Compound, Space group, Theory, Result
AgAlC4N4, "P-43m, No. 215", DD-RSH-CAM, computed Eg^dir 8.994 eV
Cu2HgSiS4, I-42m, LDA, Debye temperature derived from elastic moduli 307.2 K
NbVW, P3m1, LAK, mean atomic volume 16.4 Å³/atom
BaSrLa2Se6, "Cm, No. 8", PBEsol, computed Eg^dir 2.193 eV